Computed values

With DFT-r2SCAN, we obtain for NaCaLa6Al12Th8Si12O20 in R-3m a volume of 18.1 Å³/atom.
With DFT-r2SCAN, we obtain for trigonal ScAsS in #156 a density of 3.97 g/cm³, an energy above competing phases of 101 meV/atom, a cohesive energy of 4.76 eV/atom and a states at Fermi level of 0.28 per eV per atom.
With DFT-r2SCAN, we obtain for orthorhombic Ti$_3$O$_4$ in #62 a volume of 9.2 Å³/atom.
Calculations on the (010) surface of Zn2Ge5N8 in Pmn21 with DFT-r2SCAN yield an ionization energy of 5.54 eV.